DFT results

According to hybrid DFT (HSE06), an As vacancy near the interface of pseudomorphic In0.5Al0.5As on In0.5Ga0.5As(001) (6.6 Å into the In0.5Ga0.5As from interface 1, at a site bonded to 2 Ga + 2 In) (remark: one site in one model; one charge is only metastable; not converged with the cell's size; this method missed its lab check) has a 0/-1 trap level above the In0.5Al0.5As valence band edge of 0.91 eV, a conduction band minimum of In0.5Al0.5As minus the (0/-1) charge transition level of 0.43 eV, a -1/-2 trap level above the In0.5Ga0.5As valence band edge of 1.17 eV, a conduction band minimum of In0.5Ga0.5As minus the (-1/-2) charge transition level of -0.65 eV, a -1/-2 trap level above the In0.5Al0.5As valence band edge of 1.39 eV and a conduction band minimum of In0.5Al0.5As minus the (-1/-2) charge transition level of -0.06 eV.